Simulation summary

## Al5NAs4 (space group Cm), (010) slab, 7.7 Å film
LDA results
E_vac − E_CBM: 4.08 eV

## AgCsCl2, slab cut parallel to the (001) plane, about 11 Å thick
PBEsol+D3 results
E_vac − E_CBM: 2.34 eV

## lead(II) oxide (space group Pnma), nanosheet, 4 layers
LAK results
E_vac − E_CBM: 2.31 eV

## ordered Hf0.8Ti0.2S0.2Se1.8 (space group Cm), nanosheet, 1 layer
rVV10 results
E_vac − E_CBM: 5.43 eV

## BiMgS2Br, slab cut parallel to the (100) plane, about 13 Å thick (on the ordered crystal's own axes), with In for the outermost Bi
HSE06 results
E_vac − E_CBM: 3.40 eV

## silver tetraiodomercurate (space group I-42m), (101) slab, 11.3 Å film
r2SCAN results
E_vac − E_CBM: 4.21 eV

## AgZnGaTe3 (space group Cm), (010) surface, 8.7 Å film
r2SCAN results
E_vac − E_CBM: 3.67 eV

## Ca3STe2 (space group P6_3/mmc), (10-10) slab, 7.3 Å film
r2SCAN results
remark: doubtful: the cells may differ in a second way, such as a distortion that only some of them made, so their differences needn't come from the stated change
E_vac − E_CBM: 3.24 eV

## NiPtSr2O6 (space group R-3), (11-20) slab, 5.6 Å film
LDA results
E_vac − E_CBM: 4.88 eV

## ordered Ge0.5Si0.5C (space group Ama2), (100) slab, 5.3 Å film
r2SCAN+SOC results
E_vac − E_CBM: 4.66 eV

## Pb2MgSe3 (space group P-3m1), (10-10) slab, 10.8 Å film
SG4 results
E_vac − E_CBM: 3.67 eV

## rubidium hexaiodopalladate (space group I4/m), (101) slab, 19.0 Å film
LDA results
E_vac − E_CBM: 5.42 eV